Simulation summary

compound & space group & system & theory & remark & result \\
\hline
Z phase (NbCrN) & - & neutral N interstitial, 24-atom supercell, elemental reference states & DFT-HSE06 & doubtful: it includes the strain energy of another functional's geometry & formation enthalpy 0.15 eV \\
RbKPdBr4 & Pmmm, no. 47 & neutral missing K atom, 28-atom supercell, elemental reference states & DFT-PBEsol & - & formation enthalpy 4.24 eV \\
PtPd8As2 & C2/m, no. 12 & - & MVS & - & DOS near EF (about ±0.4 eV) 0.632 states/eV per atom \\
CdHg5Se2Te4 & Cm, no. 8 & neutral antisite Te on the Hg sublattice (site 3 of 5), 36-atom simulation cell & DFT-PBEsol & - & mean outward relaxation of the nearest neighbours around the defect 0.115 Å; maximum change in position of a host atom 0.454 Å \\